Calculated properties

Formula; Space group; Case; Functional; Remark; Result; experiment
HgBe₃S₂Se₂; Pmm2; +1% biaxial strain parallel to (010); r2SCAN meta-GGA; -; "lattice constant a 3.688 Å; lattice constant b 3.663 Å; lattice constant c 11.02 Å; density 5.016 g/cm³; mean distance to the nearest neighbour 2.236 Å; shortest distance from Be to its first shell of neighbours 2.154 Å"; -
ZnHfP₂; R3m; 2 GPa; DFT (PBE); -; "lattice constant a 4.022 Å; lattice constant c 19.12 Å; density 5.687 g/cm³; mean distance to the nearest neighbour 2.418 Å; shortest distance from Hf to its first shell of neighbours 2.424 Å; longest distance from Hf to its first shell of neighbours 2.522 Å"; -
B₅AlP₄As₂; Cm; -; DFT (PBEsol); -; "hole mass (harmonic mean over directions) 0.251 m_e; shear modulus (Hill average) 109.9 GPa; Young's modulus (Hill average) 260.4 GPa; Poisson's ratio (Hill average) 0.185; Vickers hardness (empirical estimate) 16.59 GPa"; -
VNbS₄; Cmmm; -; DFT (PBEsol); -; volume 18.2 Å³/atom; -
Mg₃Mn₄O₇; Immm; -1.2% biaxial strain parallel to (100); DFT (PBEsol); -; "longest distance from Mg to its first shell of neighbours 2.171 Å; strain normal to the (100) plane 0.855 %"; -
Rb₂FCl; P4/mmm; -; PET-MAD-S 1.6 (machine-learned potential); without LO-TO splitting; highest zone-center phonon 183 cm-1; -
SnGeSi₂O₈; Pm; -1.5% biaxial strain parallel to (100); HSE06@PBE; -; computed band gap 4.54 eV; -
3C-SiC; -; -; PBE+D3; -; computed smallest direct gap 4.532 eV; smallest direct gap 6.0 eV (cubic, 300 K)
SrMnO₃; Pm3̄m; -; MACE-MPA-0 (machine-learned potential); not the ground state; energy relative to the C2221 structure 40.87 meV/atom; -
ScMn₂F₈; I4̄2m; -; PBE+U; -; "lattice constant a 4.938 Å; lattice constant c 10.82 Å"; -
La₂FeAlO₆; P4/mmm; -; WC; doubtful; largest spin moment on one atom 2.067 μB; -
Pb₂Sn₄SSe₅; Cm; -1.5% [001] uniaxial strain; HSE06@PBE; doubtful: the gap is so narrow that the bands may be crossed or inverted; computed band gap 0.03 eV; -
PbSi₂Ge₃; Cm; +0.75% biaxial strain parallel to (100); MACE-MPA-0 (machine-learned potential); -; volume 24.8 Å³/atom; -
TiWC; P3m1; -; DFT (PBE); -; "density of states within about 0.2 eV of the Fermi level 0.328 states/eV per atom; mean Fermi velocity 2.194 10⁵ m/s"; -
Li2BaI4; P-42m; -; PET-OMAD-S (machine-learned potential); -; lowest optical phonon at the zone centre (negative if imaginary) 25.35 cm⁻¹; -
CaSrZr2O6; P4/mmm; -; r2SCAN meta-GGA; doubtful; hole mass (harmonic mean over directions) 1.281 m_e; -